Calculated properties

| Compound | Space group | Case | Functional | Remark | Result |
|---|---|---|---|---|---|
| gas-phase ligand exchange Ru(C2H5)Cp(CO)2 + AlCl3 → RuCpCl(CO)2 + Al(C2H5)Cl2 | - | - | ωB97X-D3(BJ) | - | S(TS) − S(separated reactants) at 298 K and 1 bar on the singlet spin surface -177.3 J/(mol K); ZPVE term in the enthalpy barrier for the singlet channel with respect to infinitely separated reactants -2.9 kJ mol⁻¹ |
| ScAg$_{4}$ | I4/m, no. 87 | cell and coordinates from the r²SCAN meta-GGA | r2SCAN + SOC | - | resistivity–mean free path product for transport along a, constant-λ approximation 16.7 ×10⁻¹⁶ Ω m²; c-axis ρ₀λ figure of merit in the constant-mean-free-path approximation 15.5 ×10⁻¹⁶ Ω m²; resistivity times electron mean free path (same λ for all states, from the directional mean of the conductivity) 16.3 ×10⁻¹⁶ Ω m² |
| splitting of Si(OH)F$_{2}$-OSiH$_{3}$ (model cluster for SiO$_{2}$) at its Si–O bond by the HF$_{2}$⁻ anion together with the NH$_{4}$⁺ cation in aqueous medium | - | associative reaction path, 1 M etchant as a preformed complex, 3 added explicit waters | LC-ωPBE-D3(BJ)/SMD//B3LYP-D4 | this method missed its lab check | ΔG(INT4) vs. separated reactants (adduct, 25 °C) 7.1 kJ mol⁻¹; free energy of TS5 (Si-O bond breaking) at 25 °C with respect to the separated reactants 12.1 kJ mol⁻¹; Gibbs energy ΔG of the post-reactive complex relative to the reactants at infinite separation (25 °C) -5.8 kJ mol⁻¹ |
| zinc-blende InAs | F$\bar{4}$3m, no. 216 | $\mathrm{W_{i}}$ | r2SCAN+rVV10 | the spin is unsure; a lower state may be missing | number of unpaired electrons per defect of charge +2 2; on-site magnetic moment of W in the +2 charge state, integrated over the PAW sphere 1.45 μ_B |
| cubic perovskite BaNbO3 | Pm-3m | r2SCAN structure | PBEsol + Boltzmann transport with a constant relaxation time | the same calculation in r2SCAN missed its lab check on Hall coefficients for a constant mean free path | ordinary low-field Hall coefficient R$_{H}$ at 295 K (negative for electrons) -3.18 ×10⁻¹⁰ m³/C |
| K | Fm$\bar{3}$m, no. 225 | - | PBEsol + Boltzmann transport with electron-phonon scattering | the same calculation in r2SCAN missed its lab check on Hall coefficients for a constant mean free path | ordinary low-field Hall coefficient R$_{H}$ at 295 K (negative for electrons) -4.44 ×10⁻¹⁰ m³/C; Hall mobility limited by electron-phonon scattering at T = 295 K 86 cm²/Vs |
| gas-phase dissociative ionization e⁻ + FeCp(OH) → FeCp⁺ + OH + 2 e⁻ | - | - | ωB97M-V//ωB97X-D3(BJ) | not checked against measurements | thermodynamic threshold energy at 0 K 11.12 eV |
| dissociation of [FeF$_{2}$(H$_{2}$O)$_{4}$] into [FeF$_{2}$(OH)(H$_{2}$O)]⁻, H⁺ and 2 H$_{2}$O in water | - | - | LC-ωPBE-D3(BJ)/SMD//B3LYP-D4 with no outer waters and a literature proton hydration energy | the same calculation in ωB97M-V/SMD missed its lab check; the method's mean absolute error on like measurements is 4.1 log units | −log₁₀ K$_{a}$ (T = 25 °C) 13.4 |
| 4H-SiC | - | $\mathrm{Re_{C}}$, 2a site, 4-fold coordinated by Si, average neighbour distance 1.89 Å, with elemental reservoirs | rev-vdW-DF2 with HSE06 band edges | not converged with the cell's size; not checked against measurements | formation energy with the Fermi level at midgap 7.99 eV; most stable charge state with the Fermi level at midgap 1 e |
| the reaction AlH(CH3)Cl* → AlH(CH3)* + Cl* on Al-terminated θ-CuAl2(001) | - | - | harmonic transition-state theory on RPBE//rev-vdW-DF2 | - | log10 k$_{fwd}$ (s⁻¹) at 200 °C 11.0; log10 k$_{fwd}$ (s⁻¹) at 300 °C 11.4; log10 k$_{fwd}$ (s⁻¹) at 400 °C 11.6; log10 k$_{b}$ (s⁻¹ per site, unit coverages) at 300 °C 11.1; log10 of the reactive sticking coefficient at 300 °C 0.0 |
| amorphous Ga-Zn oxide (Ga:Zn = 1:5) | - | Zn atom (neighbours O at 1.83, 1.93 and 2.02 Å; nearest metal Zn at 2.80 Å; 3.68 Å from the defect) at an O vacancy holding one H (charge 0; as H on metal; the missing O was bonded to 4 Zn; nearest metals Zn at 1.7 Å, Zn at 2.1 Å, Zn at 2.2 Å, Zn at 2.7 Å and Ga at 3.2 Å) | LAK on r2SCAN geometries | a learned potential made the glass; it may ionize in a larger cell; this form is never the stable one in HSE06 | spin-up minus spin-down s-electron count in the atomic PAW sphere 0.007 electrons; l = 1 projected spin population in the atom's PAW augmentation sphere 0.003 electrons; d component of the site-projected spin magnetisation (PAW sphere) -0.001 electrons |
| *C$_{2}$H$_{2}$ → *CHC + *H over Mo(111) | - | - | r2SCAN+rVV10//rev-vdW-DF2 | the same calculation in rev-vdW-DF2 missed its lab check | reaction barrier measured from the adsorbed reactant 0.51 eV; transition-state energy referenced to the vapor-phase reactant -3.27 eV |
| Si-substitutional N in freestanding ML MoSi$_{2}$N$_{4}$ | - | - | dielectric-dependent range-separated hybrid r2SCAN | such values missed their lab check | (+1/0) CTL above the VBM -0.23 eV; (+1/0) CTL below the CBM 3.08 eV; charge-state transition energy E(+1/0) on the absolute vacuum scale -6.26 eV; (0/−1) CTL above the VBM 1.41 eV; (0/−1) CTL below the CBM 1.44 eV; charge-state transition energy E(0/-1) on the absolute vacuum scale -4.61 eV |
| substrate-free Hf$_{0.5}$Zr$_{0.5}$O$_{2}$ film 8 cation layers thick, cut parallel to the ($\bar{1}$01) plane of the monoclinic P21/c crystal | - | layered Hf/Zr ordering, 3 adsorbed H$_{2}$O per face, 35 Å² surface cell | r2SCAN+rVV10 | this method missed its lab check | E$_{surf}$ (mean of both faces, relative to the crystal and free H2O at 0 K) -0.27 J m⁻²; average adsorption energy E$_{ads}$ per H$_{2}$O molecule, referenced to the clean slab (negative if favourable) -1.455 eV |
| aqueous [Hf(SO3)(OH)2(H2O)3] | - | pentagonal bipyramidal, singlet, ligand bound by 2 O; ligand, in any protonation state: sulfite | B3LYP-D4/C-PCM with no outer waters | - | bond length between Hf and the ligand O atom 2.193 Å; shortest Hf–O(hydroxide) distance 1.999 Å; greatest hafnium–oxygen distance to coordinated OH⁻ 2.045 Å; shortest Hf–OH2 bond length 2.269 Å; longest Hf–water bond distance 2.326 Å |
| SiIOH* ⟶ OH* + SiI* dissociation on the mixed Ru/Si-terminated (110) facet of RuSi (CsCl type) | - | - | optB88-vdW//rev-vdW-DF2 | the same calculation in rev-vdW-DF2 missed its lab check; the saddle has no imaginary mode on a rigid slab | reaction barrier measured from the adsorbed reactant 0.93 eV |
| clean (110) facet of W | - | reaction Ta(NtBu)(NMe2)3 → C10H26N4Ta* + H* (by C-H scission; Ta(NtBu)(NMe2)3 = (tert-butylimido)tris(dimethylamido)tantalum) at a full inhibitor layer of (dimethylamino)trimethylsilane (bound by SiMe3(NMe2) → SiC5H14N* + ½ H2; 2.0 per nm²), 1.48 nm² periodic slab, gas held at 10 Pa | transition-state theory on rev-vdW-DF2//r2SCAN+rVV10 | not checked against measurements; the inhibitors move aside, over an unknown barrier; with estimated vibrations | activation energy of the reaction from the adsorbed state, from the local Arrhenius slope at 250 °C 1.30 eV; decadic logarithm of the rate coefficient in s⁻¹ for reaction out of the adsorbed state at 250 °C -3.4; decadic logarithm of the reverse reaction rate constant, k in s⁻¹, at 250 °C 2.8; log10 of the reaction probability per surface collision at 250 °C -18.1 |
| isolated neutral Cs–Tl atom pair | - | most stable electronic state found | scalar-relativistic r2SCAN | - | splitting between the two lowest-energy electron configurations found (R = 0.4 Å) 0.46 eV; splitting between the two lowest-energy electron configurations found (R = 0.6 Å) 0.50 eV; splitting between the two lowest-energy electron configurations found (R = 0.7 Å) 0.31 eV; splitting between the two lowest-energy electron configurations found (R = 0.8 Å) 0.47 eV; splitting between the two lowest-energy electron configurations found (R = 0.9 Å) 0.07 eV; splitting between the two lowest-energy electron configurations found (R = 1 Å) 0.65 eV |
| the gas-phase dissociative ionization e⁻ + Se(SH) → Se⁺ + SH + 2 e⁻ | - | - | CCSD(T)//ωB97X-D3(BJ) | not checked against measurements | thermodynamic threshold energy at 0 K 12.19 eV |
| OH adsorbed on Si(100)-(2×1), with one OH and one H on each dimer, and every OH on the same side of the row | - | coverage 0.85 per nm², reacted: its O on 2 Si, inserted into a surface bond, and in the surface 1 Si-Si bond opened | r2SCAN+rVV10 | not checked against measurements; electrons probably enter the slab's conduction band, so it's sensitive to the cell and method; other products may be lower | adsorption energy with surface reaction, referenced to the gas-phase molecule (exothermic negative) -2.83 eV |
| surface reaction SiF$_{3}$N(CH$_{3}$)$_{2}$(ads) → SiF$_{2}$N(CH$_{3}$)$_{2}$(ads) + F(ads) on C49-TiSi$_{2}$(021) with Si termination (lattice parameters a < c < b) | - | - | harmonic transition-state theory on rev-vdW-DF2 | this method missed its lab check on barriers; DFT didn't follow the whole path | log10 k$_{fwd}$ (s⁻¹) at 200 °C 5.3; log10 k$_{fwd}$ (s⁻¹) at 300 °C 6.3; log10 k$_{fwd}$ (s⁻¹) at 400 °C 7.0; log10 k$_{b}$ (s⁻¹ per site, unit coverages) at 300 °C 4.6; log10 of the reactive sticking coefficient at 300 °C -6.7 |
| interstitial H near the interface of Si3N4 on the polar faces of Al0.25Ga0.75N | - | 1.7 Å into the amorphous Si3N4 from interface 1, the metal face, (0001), of Al0.25Ga0.75N against Si3N4, bonded to 1 N at charge +1, bonded to 1 Ga at charge -1 | HSE06 | one site in one model; the defect moves or rebonds away from this site; this method missed its lab check | trap energy E$_{T}$ − E$_{V}$ for the +1/-1 transition, with respect to the Al$_{0.25}$Ga$_{0.75}$N valence band 3.13 eV; E$_{CBM}$(Al$_{0.25}$Ga$_{0.75}$N) − ε(+1/-1) 0.59 eV; thermodynamic charge-state transition energy (+1/-1) measured from the valence band top of amorphous Si$_{3}$N$_{4}$ 2.47 eV; separation between the amorphous Si$_{3}$N$_{4}$ conduction-band edge and the +1/-1 trap level, E$_{C}$ − E$_{t}$ 1.98 eV |
| bare (100)-oriented MgO substrate | - | etch step *OH + *OH → *O + H2O(g) (H2O forming from OH and a neighbouring OH; once the site has reacted with 2 HCl), 1.41 nm² surface cell | r2SCAN+rVV10 | - | slab HOMO energy vs. vacuum after reaction, with any gas-phase product removed -5.91 eV; vacuum-referenced energy of the slab's lowest unoccupied state after reaction and desorption of any volatile product -2.67 eV; outward dipole difference per cell, μ$_{final}$ − μ$_{initial}$, between the surfaces after and before the step, with any gaseous product desorbed 0.17 e Å |
| the reactant complex of the gas-phase protolysis MoOCl4 + CH3CH(CH3)OH → MoO(CH3CH(CH3)O)Cl3 + HCl | - | singlet | PBE0-D3(BJ)//ωB97X-D3(BJ) | not checked against measurements | relative enthalpy ΔH at 298 K (isolated reactants taken as zero) -67.2 kJ mol⁻¹ |
| W(CH$_{3}$)$_{5}$ adsorbed on the Si-terminated (112) surface of tetragonal WSi$_{2}$ | - | - | RPBE//rev-vdW-DF2 | the same calculation in rev-vdW-DF2 missed its lab check | reaction energy of formation from solid tungsten, gaseous CH$_{4}$ and gaseous H$_{2}$ 7.04 eV |
| β-Ga2O3 | C2/m | C on Ga's site, on the 4i site with 4 O neighbours at a mean 1.85 Å | DD-RSH-CAM | - | nearest-neighbor C-O distance (charge state +1) 1.26 Å; C off-site displacement, q = +1 0.55 Å |
| amorphous phase of In-Ga-Zn-O with 3:1:2 cation stoichiometry | - | In atom (bonded to 5 O; 3.54 Å from the defect) at interstitial H (charge -1; as a hydroxyl; nearest metals Zn at 2.4 Å, Zn at 2.4 Å, Zn at 2.5 Å, In at 2.8 Å and In at 2.9 Å) | r2SCAN | not checked against measurements; a learned potential made the glass; metals trap two of the electrons, and in HSE06 such forms are almost never as stable as charge +1; without the cell's charged background, about 0.2 eV higher per unit of positive charge; with the core hole its sign may differ | In 1s XPS binding energy shift (initial-state approximation) referenced to the mean of all In sites in the defect-free film -0.08 eV; In 1s binding energy shift in the initial-state approximation, relative to the same atom without the defect 0.16 eV |
| amorphous In2O3 | - | O atom (bonded to 3 In; to 4 In without the defect; 2.73 Å from the defect) at interstitial H (charge -1; as a hydroxyl; nearest metals In at 2.6 Å, In at 2.7 Å, In at 2.8 Å, In at 2.9 Å and In at 3.0 Å) | HSE06 on r2SCAN geometries | such values missed their lab check; a learned potential made the glass; metals trap two of the electrons, and in HSE06 such forms are almost never as stable as charge +1; includes a lasting rearrangement of the glass | ¹⁷O quadrupole coupling constant (C_Q) 5.86 MHz |
| OH-terminated m-HfO$_{2}$(001) (7.6 bridging OH nm⁻²) | - | surface O atom (bonded to 2 Hf, and to Hf of the adsorbate; 0.7 Å below the adsorbate-free surface's top heavy atom) beside the adsorbed product of the step O-H* + HfCl4 → O-HfCl3* + HCl, θ = 0.95 nm⁻² | r2SCAN+rVV10 | the product may have lower forms | shortest O–Hf bond length 2.08 Å; max. O-Hf bond distance 2.16 Å; length of the O-Hf bond to the adsorbed species 2.09 Å |
| bare cubic TaN(100), distorted | - | C atom (bonded to 2 H, C and S) of intact adsorbed EtSH, coverage 0.65 per nm² | r2SCAN on r2SCAN+rVV10 geometries | the thin slab distorts; the surface is metastable, as it has a lower form | Q$_{Bader}$ of C (ground state) -0.07 e; QTAIM charge of C in the presence of the core hole, including the hole's charge -1.08 e; Bader electron gain ΔN of the adsorbate in response to core ionization (overestimates the transferred charge) 0.74 |
| Mo adatom on Si-terminated Mo$_{5}$Si$_{3}$(110) | - | - | rev-vdW-DF2 | - | shortest Mo-Si distance (adsorbate Mo, surface Si) 2.36 Å; shortest bond from adsorbate Mo to surface Mo 2.84 Å |
| Cu2O(100) with 5.6 bridging OH per nm² (a model of copper's native oxide) | - | reaction [C4H9S]* + MoCl5 → Cl* + [C4H9S]MoCl4 at a full inhibitor layer of butanethiol (bound by BuSH + OH* → C4H9S* + H2O; 5.6 per nm²), 1.43 nm² cell | optB88-vdW//r2SCAN+rVV10 | not checked against measurements; a higher saddle may lie on the way; a surface atom is drawn up, over an unknown barrier; from a constrained structure, not a true saddle; includes a rearrangement of the surface; the top may be a constrained point on the way into the layer | ΔE$_{TS}$ (vs. separated reactants) 2.17 eV |